DFT results

Crystal & Case & Functional & Remark & Result \\
\hline
a-SiO2 with a surface OH coverage of 4.1 per nm² & reaction [C2H3O2]* + Mo(MeCp)(CO)2(NO) → [C2H3O2]Mo(MeCp)(CO)(NO)* + CO (Mo(MeCp)(CO)2(NO) = dicarbonyl(methylcyclopentadienyl)(nitrosyl)molybdenum) at a full inhibitor layer of acetic acid (bound by AcOH + OH* → C2H3O2* + H2O; 3.4 per nm²), less one molecule per cell,, A = 1.45 nm², P = 10 Pa & transition-state theory on optB88-vdW//r2SCAN+rVV10 & not checked against measurements; from a constrained structure, not a true saddle; one patch of a glass that a learned potential made; the separated products may be too high; the slab has a lower form; with estimated vibrations & log10 of the net rate per site in s⁻¹, ignoring competing reactions (150 °C) -9.3; log10 of the net rate per site in s⁻¹, ignoring competing reactions (250 °C) -7.8; log10 of the net rate per site in s⁻¹, ignoring competing reactions (350 °C) -6.7 \\
clean tungsten (110) surface & (diisopropylamino)silane adsorbed on a full inhibitor layer of aniline (bound by aniline → C6H6N* + ½ H2; 2.7 per nm²), A = 1.48 nm², P = 10 Pa & transition-state theory on optB88-vdW//r2SCAN+rVV10 & not checked against measurements; the inhibitors move aside, over an unknown barrier; with estimated vibrations & log10 of the equilibrium fractional coverage by the intact molecule, ignoring reactions (250 °C) -0.3 \\
amorphous HfO2 with 6.7 F per nm² & reaction MoO2Cl2 → MoO2Cl* + Cl* (with one of the surface's O pulled off it and onto the Mo in the product's settled form), 1.19 nm² cell & r2SCAN+rVV10 & one patch of a glass that a learned potential made; the slab has a lower form & Bader charge of the reacting Hf atom at the transition state 2.71 e; Bader charge of the reacting O atom at the transition state -1.22 e; Bader charge of the reacting Mo atom at the transition state 2.58 e; Bader charge of the reacting Cl atom at the transition state -0.72 e \\
clean ruthenium (0001) surface & reaction Ru(tmm)(CO)3 → C7H5O3Ru* + H* (by C-H scission; Ru(tmm)(CO)3 = tricarbonyl(trimethylenemethane)ruthenium) at a full inhibitor layer of butanoic acid (bound by nPrCOOH → C4H7O2* + ½ H2; 6.3 per nm²), less one molecule per cell,, 1.57 nm² surface unit cell & r2SCAN+rVV10 & not checked against measurements; the inhibitors move aside, over an unknown barrier; the top may be a constrained point on the way into the layer & transition-state energy (relative to the separated reactants) 1.50 eV; shift of the transition-state energy by the inhibitor (inhibited less uninhibited surface, each at its best site) 5.13 eV \\
TiN(111) surface with a full O monolayer at bulk-continuation N sites, one in three O present as O-H & reaction CoCp(CO)2 → Co(C5H5)(CO)* + CO (CoCp(CO)2 = dicarbonyl(cyclopentadienyl)cobalt), 0.93 nm² surface unit cell & optB88-vdW//r2SCAN+rVV10 & not checked against measurements; a structure isn't fully relaxed & reaction energy (from the separated reactants to the adsorbed products) 0.68 eV; desorption energy of the gaseous product 0.31 eV \\
clean copper (111) surface & reaction TiBr4 → TiBr3* + Br* at a full inhibitor layer of aniline (bound by aniline → C6H6N* + ½ H2; 5.4 per nm²), less one molecule per cell,, 1.48 nm² surface unit cell & optB88-vdW//r2SCAN+rVV10 & not checked against measurements; includes a rearrangement of the surface; the inhibitors move aside, over an unknown barrier & reaction energy (from the separated reactants to the adsorbed products) -0.20 eV \\